Crystal, Symmetry, Case, Theory, Remark, Result
Ba3O7Ti2, "Fmm2, #42", "O monovacancy (V_O), Wyck. 4a, frac. coords. 0 0 0.51, most defect-favoring growth limit", r²SCAN with HSE06 band edges, further charges may be stable, ΔH_f (E_F = E_VBM + E_g/2) -2.79 eV
Cu2V1.5As0.5O7, "C2/c, #15", random solid solution, r2SCAN, -, V/N 13 Å³/atom
YCuS2, Pnma, "Cu vacancy, in the growth that favours it most", r²SCAN with HSE06 band edges, -, ΔH_f (E_F = E_VBM + E_g/2) -0.12 eV
CaCuN, "P4_2/mmc, #131", Ca monovacancy (V_Ca), r²SCAN with HSE06 band edges, further charges may be stable, number of unpaired electrons in the -1 charge state 1; number of unpaired electrons in the -2 charge state 0.00
MnSiO3, P21/c, "(100) surface, ending in half a plane of Mn over 2 O, O and Si, from the bulk band edges", r²SCAN+U, -, valence band maximum below the vacuum level 4.1 eV
O6SnSrTe, "P312, #149", "Tb incorporated on the Sr sublattice (Tb_Sr), in the growth environment that most promotes this defect", r²SCAN with HSE06 band edges, further charges may be stable, ΔH_f (E_F = E_VBM + E_g/2) 0.22 eV
Ga7Te10(11-20) slab, "R32, #155", "outermost layer Te, subsurface 2 Te and, on the other side, outermost layer 2 Te, subsurface 2 Ga and Te", r²SCAN+rVV10, -, surface energy averaged over both terminations 0.31 J/m^2; unoccupied surface-state position below the conduction band edge 0.20 eV; directionally averaged mean tensile surface stress f -0.1 N/m
Ba2CuSi2O7, P-421m, "(201) surface, ending in O (out of SiO) over half a plane of O, half a plane of O, SiO, Si (out of SiO) and 2 Ba, from the bulk band edges", r2SCAN, -, E_vac − E_CBM 4.8 eV
Cu4P10Sn, "R3m, #160", "Cu vacancy diffusion, ion charge: 1, path: the easiest that leads in all three directions", r²SCAN on a learned potential's paths, -, migration energy for three-dimensional diffusion 2.40 eV
Bi2MgO4(001) slab, "C2/m, #12", "outermost layer O, subsurface Bi", r2SCAN, -, mean in-plane tensile surface stress 0.4 N/m
InLa2Ni2(100) slab, "P4/mbm, #127", "outermost layer La, subsurface Ni", r2SCAN, -, E_surf 1.1 J/m^2
luzonite-type In3GaAs4, P-43m, -, r²SCAN+rVV10, -, V/N 27 Å³/atom